Q: What does r²SCAN give for ordered Mg0.5Cd0.5Te0.5Se0.5 (Cm) (superlattice with a 2 + 2 repeat)?
A: The average distance between Se and its 6 nearest neighbours is 2.843 angstrom and the average distance between Te and its 6 nearest neighbours is 2.988 angstrom.

Q: What does HSE give for ordered Sn0.5Ge0.5Se0.25S0.25Te0.5 (Pm) (superlattice with a 1 + 1 repeat)?
A: The average distance between Se and its 6 nearest neighbours is 2.954 angstrom and the average distance between S and its 6 nearest neighbours is 2.929 angstrom.